formula; space group; system; measured; theory; remark; result
Bi3SbSeTe5; Pm; -0.5% biaxial strain in the (001) plane; -; MACE-MPA-0+D3(BJ) (machine-learned potential); -; cell volume per atom 32.3 A^3/atom
ZrMo3; Fm-3m; -; -; r2SCAN; -; "D(E) averaged from about 0.2 eV below to about 0.2 eV above EF 0.787 states/eV per atom; average Fermi velocity 6.244 10⁵ m/s; G_Hill 63.16 GPa; polycrystalline Young's modulus (Hill) 172.5 GPa; elastic constant C11 356.6 GPa; elastic constant C12 141.9 GPa"
Zn3InAlS6; R3; on the lattice of Zn3InAlSe6; -; evGW0@PBEsol; -; computed electronic band gap 2.89 eV
BiBr2I; C2/m; -; -; r2SCAN+D3(BJ); -; enthalpy of formation -0.95 eV atom⁻¹
Cs4Au2PBi; Amm2; -; -; PBEsol; -; B0 16 GPa
BaMgSn2O6; R3; -; -; MACE-MPA-0 (machine-learned potential); without LO-TO splitting; highest phonon wavenumber at q = 0 (without LO–TO splitting) 620 cm^-1
K3SeO4F; I4/mcm; -; -; r2SCAN; -; cell volume per atom 16.8 A^3/atom
Cs2TeCl4I2; I4/m; -; -; PET-OMat-S (machine-learned potential); -; lowest optical phonon frequency at Γ (imaginary shown as negative) 23.17 cm^-1
Zn3HgS3Se; Amm2; -; -; r2SCAN; -; cell volume per atom 21.8 A^3/atom
In2S2Te; R3m; -1.5% uniaxial strain along [0001]; -; r2SCAN+D3(BJ); -; "a-axis length 3.923 angstrom; c-axis length 28.07 angstrom; ρ_calc 5.611 g/cm³; average nearest-neighbour interatomic distance 2.712 angstrom; d_min(Te–first shell) 2.819 angstrom; maximum first-shell Te–neighbour separation r_max 2.819 angstrom"
PtSe; R-3m; -; -; rVV10; -; B0 67 GPa
PtSe2; P6_3/mmc; -; -; PET-OMAD-S (machine-learned potential); doubtful: it includes the strain energy of another functional's geometry; enthalpy of formation 0.01 eV atom⁻¹
GaAu2Se3; Cc; on the lattice of Au2GaTe3; -; PBEsol; -; D(E) averaged from about 0.4 eV below to about 0.4 eV above EF 0.494 states/eV per atom
GaAlRu4La4; C2; +2.4% biaxial strain in the (100) plane, other dimensions held; -; AM05; -; D(E) averaged from about 0.2 eV below to about 0.2 eV above EF 0.526 states/eV per atom
AlGa2Te4; Aem2; -; -; rVV10; -; D(E) averaged from about 0.4 eV below to about 0.4 eV above EF 0.265 states/eV per atom
C10H10F6IN2P; C2/m; -; -; rVV10; doubtful; hole eff. mass (directional harmonic avg.) 1.610 m₀
Hf3ZrSe7Te; P3m1; -; -; LDA; -; D(E) averaged from about 0.4 eV below to about 0.4 eV above EF 0.192 states/eV per atom
InAg2SeS2; Cc; -; -; PBEsol; -; cell volume per atom 24.2 A^3/atom
Y5As; R-3m; -; -; SevenNet-l3i5 (machine-learned potential); -; cell volume per atom 30.8 A^3/atom
MnScCsI6; P312; +1.5% biaxial strain in the (0001) plane; -; CHGNet 0.3.0 (machine-learned potential); -; "energy difference ΔE with respect to the unstrained lattice 0.813 meV atom⁻¹; ⟨σ∥⟩ (tension positive) 0.183 GPa"
PtCoFe2; I4/mmm; -; -; EAM (force field); -; "G_Hill 42.96 GPa; polycrystalline Young's modulus (Hill) 119.2 GPa; elastic constant C11 192.4 GPa; elastic constant C12 165.4 GPa; elastic constant C13 167.0 GPa; elastic constant C33 199.6 GPa"
PbCdCl6; R-3; -; -; PBEsol; -; B0 23 GPa
Ga2CuTe4; P-42m; -; -; LDA; -; enthalpy of formation -0.20 eV atom⁻¹
TaSi6CGe6; R3m; -; -; MACE-MPA-0 (machine-learned potential); -; "elastic constant C44 28.89 GPa; Voigt-Reuss-Hill Poisson ratio ν_VRH 0.334; longitudinal wave velocity of the polycrystalline aggregate 5.130 km/s; polycrystalline shear wave velocity 2.561 km/s; elastic-constant Debye temperature TD 315.1 K"
D022 Pd3Ta; I4/mmm; -0.5% biaxial strain in the (110) plane; -; r2SCAN; -; "D(E) averaged from about 0.2 eV below to about 0.2 eV above EF 0.339 states/eV per atom; average Fermi velocity 5.570 10⁵ m/s; energy difference ΔE with respect to the unstrained lattice 1.010 meV atom⁻¹; ⟨σ∥⟩ (tension positive) -2.136 GPa"
PtSi4; Ccce; -; -; MS-B86bl; -; cell volume per atom 15.1 A^3/atom
Ru4NiGe5; C2/m; -; -; SevenNet-l3i5 (machine-learned potential); -; "G_Hill 17.51 GPa; polycrystalline Young's modulus (Hill) 51.12 GPa; Voigt-Reuss-Hill Poisson ratio ν_VRH 0.460; longitudinal wave velocity of the polycrystalline aggregate 4.881 km/s; polycrystalline shear wave velocity 1.326 km/s; elastic-constant Debye temperature TD 187.9 K"
O; R-3m; at 1.5 GPa; O2 (solid) at ambient pressure: refractive index = 1.25 (4 K); r2SCAN+D3(BJ); -; "onset of the high-absorption region (α ≥ 10/μm) 6.880 eV; reflectivity at 589 nm 3.494 %; RI at 589 nm 1.460; 589 nm extinction coefficient 0.000; RI at 193 nm 1.901; 193 nm extinction coefficient 0.006"
Mn7Ni; Pmmm; +3% biaxial strain in the (001) plane; -; SevenNet-0 (machine-learned potential); -; cell volume per atom 10.9 A^3/atom
NbHfN; P4/nmm; -; -; r2SCAN; -; "D(E) averaged from about 0.2 eV below to about 0.2 eV above EF 0.452 states/eV per atom; G_Hill 120.4 GPa; polycrystalline Young's modulus (Hill) 305.6 GPa; elastic constant C11 359.7 GPa; elastic constant C12 125.0 GPa; elastic constant C13 153.4 GPa"
Ga2RuNiZr8; P422; -; -; HSE06; -; D(E) averaged from about 0.4 eV below to about 0.4 eV above EF 0.954 states/eV per atom
CdPb4Se5; I4/mmm; -1% biaxial strain in the (110) plane; -; MACE-MPA-0 (machine-learned potential); -; "energy difference ΔE with respect to the unstrained lattice 1.998 meV atom⁻¹; ⟨σ∥⟩ (tension positive) -1.130 GPa"